* c-silicon, F at an interstitial site complexed with C at an interstitial site, charge -1, Cs symmetry, local vibrational mode: the 2nd highest of 3 found about its light atoms: HSE06 at r²SCAN's lattice (remark: further local modes may be missing) harmonic wavenumber (64-site cell, one k-point) 939 cm-1
* β-phase Si$_{3}$N$_{4}$ (0001) surface with areal densities of 6.0 NH$_{2}$/nm² and 6.0 NH/nm², band of the rock of CH3 bonded to N (the 3rd highest in wavenumber of 4 such; one mode per cell) at the reacting site after the step N-H* + SiMe3(NMe2) → N-SiMe2(NMe2)* + CH4, 1.5 nm² cell: rev-vdW-DF2 (remark: such values missed their lab check in r2SCAN+rVV10; the product may have lower forms) harmonic wavenumber 1086 cm-1
* sapphire (aluminum oxide), H at an interstitial site complexed with an O vacancy defect, charge -1, C1 symmetry, local vibrational mode: the 3rd highest of 3: RPBE at r²SCAN's lattice harmonic wavenumber 969 cm-1
* monoclinic hafnia (space group P2$_{1}$/c), Si atom occupying a Hf lattice site, charge 0, C1 symmetry, local vibrational mode: the 2nd highest of 2, mainly a stretch of O-Si: DFT-r2SCAN (remark: its lab check passed, but had no case like this; may lie within the host's longitudinal optical band) harmonic wavenumber 857 cm-1, harmonic wavenumber (³⁰Si in place of ²⁸Si at the defect's Si) 850 cm-1, harmonic wavenumber (¹⁸O in place of ¹⁶O at an O 1.66 Å from the defect's Si) 830 cm-1
* hydroxylated α-cristobalite SiO$_{2}$(101) (single silanols, 4.9 OH/nm²), band of the O-H stretch of OH bonded to Hf (one mode per cell) at the reacting site after the step Hf-O-H* + ZrCl4 → Hf-O-ZrCl3* + HCl (earlier: HfCl4 binds at O-H and loses Cl as HCl, then H2O replaces the grafted group's Cl with OH, releasing HCl (three times)), 1.6 nm² cell: rev-vdW-DF2 (remark: such values missed their lab check in r2SCAN+rVV10; the product may have lower forms) harmonic wavenumber 3736 cm-1
* GaN(0001), with NH2 on three in four of the top Ga atoms and NH3 on the rest, band of the wag of NH2 bonded to Ga (mixed with the torsion of NH3 bonded to Ga; the 2nd highest in wavenumber of 3 such; 3 modes per cell), 1.0 nm² cell: DFT-PBEsol (remark: the slab has an unscreened polarization field) harmonic wavenumber (intensity-weighted mean) 652 cm-1
* carbon (space group Fd-3m), C interstitial complexed with a C interstitial, charge +1, C2h symmetry, local vibrational mode: the 2nd highest of 5 found about its light atoms, shared by the defect's C and C: DFT-r2SCAN (remark: the defect has a further local mode, which wasn't calculated) harmonic wavenumber 1968 cm-1, harmonic wavenumber (¹³C in place of ¹²C at both of the defect's C) 1925 cm-1
* 4H-silicon carbide (space group P6$_{3}$mc), S atom occupying a C lattice site complexed with a N atom occupying a C lattice site, 4H polytype, charge +1, Cs symmetry, local vibrational mode: the highest of 2, in a phonon gap: RPBE at r²SCAN's lattice (remark: its lab check passed, but had no case like this) harmonic wavenumber (96-site cell, one k-point) 676 cm-1
* gaseous NiClBr⁺, quartet, cation of: bromochloronickel: ωB97X-D3(BJ) (remark: a ground state's spin is unsure) harmonic wavenumber (mode 1 of 4 in ascending order) 27 cm-1, harmonic wavenumber (mode 2 of 4 in ascending order) 62 cm-1, harmonic wavenumber (mode 3 of 4 in ascending order) 186 cm-1, harmonic wavenumber (mode 4 of 4 in ascending order) 508 cm-1
* gaseous MnCl2⁺, quintet, cation of: manganese dichloride: ωB97X-D3(BJ) harmonic wavenumber (mode 1 of 3 in ascending order) 106 cm-1, harmonic wavenumber (mode 2 of 3 in ascending order) 408 cm-1, harmonic wavenumber (mode 3 of 3 in ascending order) 494 cm-1
* wurtzite ZnO (space group P63mc), P on Zn's site, charge +3, C3v symmetry, local vibrational mode: the highest of 3 found about its light atoms, 2-fold degenerate: PBEsol at r²SCAN's lattice (remark: its lab check passed, but had no case like this; further local modes may be missing) harmonic wavenumber 910 cm-1
* otherwise H-covered Ge(110), band of the antisymmetric Si-H stretch of SiH3 bonded to Ge (one mode per cell) at the reacting site before the step SiH3* → SiH* + H2(g) (at two bonded surface atoms (Ge-SiH3 and Ge-H)), 1.4 nm² cell: r²SCAN+rVV10 harmonic wavenumber 2208 cm-1, anharmonic wavenumber (Morse estimate) 2130 cm-1, harmonic wavenumber with D in place of H 1595 cm-1
* gaseous SiHClBr⁻, singlet, anion of: bromochlorosilyl radical: ωB97X-D3(BJ) harmonic wavenumber (mode 1 of 6 in ascending order) 127 cm-1, harmonic wavenumber (mode 2 of 6 in ascending order) 318 cm-1, harmonic wavenumber (mode 3 of 6 in ascending order) 406 cm-1, harmonic wavenumber (mode 4 of 6 in ascending order) 732 cm-1, harmonic wavenumber (mode 5 of 6 in ascending order) 770 cm-1, harmonic wavenumber (mode 6 of 6 in ascending order) 1991 cm-1
* gaseous CHI2⁺, singlet, cation of: diiodomethyl radical: ωB97X-D3(BJ) harmonic wavenumber (mode 1 of 6 in ascending order) 148 cm-1, harmonic wavenumber (mode 2 of 6 in ascending order) 583 cm-1, harmonic wavenumber (mode 3 of 6 in ascending order) 763 cm-1, harmonic wavenumber (mode 4 of 6 in ascending order) 841 cm-1, harmonic wavenumber (mode 5 of 6 in ascending order) 1220 cm-1, harmonic wavenumber (mode 6 of 6 in ascending order) 3197 cm-1
* gaseous GaHBr⁺, singlet, cation of: bromohydridogallium: ωB97X-D3(BJ) harmonic wavenumber (mode 1 of 4 in ascending order) 394 cm-1, harmonic wavenumber (mode 2 of 4 in ascending order) 463 cm-1, harmonic wavenumber (mode 3 of 4 in ascending order) 465 cm-1, harmonic wavenumber (mode 4 of 4 in ascending order) 2186 cm-1
* ordered Hf$_{0.5}$Zr$_{0.5}$O$_{2}$ (space group Pc), Mg atom occupying a Hf lattice site complexed with a C atom occupying an O lattice site, polar orthorhombic phase, Hf and Zr in alternate (001) planes, charge +2, at a 3-fold site of O, C1 symmetry, local vibrational mode: the highest of 3, mainly a stretch of O-C: DFT-r2SCAN (remark: its lab check passed, but had no case like this) harmonic wavenumber 1317 cm-1, harmonic wavenumber (¹³C in place of ¹²C at the defect's C) 1285 cm-1, harmonic wavenumber (¹⁸O in place of ¹⁶O at an O 1.30 Å from the defect's C) 1293 cm-1
* hydroxylated monoclinic ZrO2(-111), with 4.5 bridging OH per nm², band of the O-H stretch of OH bonded to two Zr (5 modes per cell) at the reacting site before the step O-H* + HfCl4 → O-HfCl3* + HCl, 1.3 nm² cell: r²SCAN+rVV10 (remark: such values missed their lab check in r2SCAN+rVV10) harmonic wavenumber (intensity-weighted mean) 3766 cm-1, anharmonic wavenumber (Morse estimate) 3579 cm-1, harmonic wavenumber with D in place of H 2741 cm-1
* (10-10) surface of AlN with one NH$_{2}$ group bonded to each outermost aluminum and one hydrogen atom to each outermost nitrogen, band of the antisymmetric N-H stretch of weakly hydrogen-bonded NH2 bonded to Al (3 modes per cell) at the reacting site before the step N-H* + Hf(NEtMe)4 → N-Hf(NEtMe)3* + HNEtMe, 0.9 nm² cell: DFT-PBEsol harmonic wavenumber (intensity-weighted mean) 3467 cm-1